Simulation summary

Mg-Nb co-doped h-BN-like GaN (16.7% Mg, 8.33% Nb of cation sites), constrained to be planar, stress-free, Ga36Mg8Nb4N48 SQS supercell, one configuration; r2SCAN+rVV10; effective number of nearest neighbors of Ga: 3.9; average bond length of Ga: 1.974 Å; effective number of nearest neighbors of Mg: 4.5; average bond length of Mg: 2.092 Å; effective number of nearest neighbors of Nb: 4.1; average bond length of Nb: 1.992 Å
Ga-doped wurtzite Al0.83Sc0.17N with Ga on 50% of cation sites, stress-free, Ga24Al16Sc8N48 SQS supercell, one configuration; r2SCAN+rVV10; effective number of nearest neighbors of Ga: 4.0; average bond length of Ga: 1.951 Å; effective number of nearest neighbors of Al: 4.0; average bond length of Al: 1.899 Å; effective number of nearest neighbors of Sc: 4.0; average bond length of Sc: 2.067 Å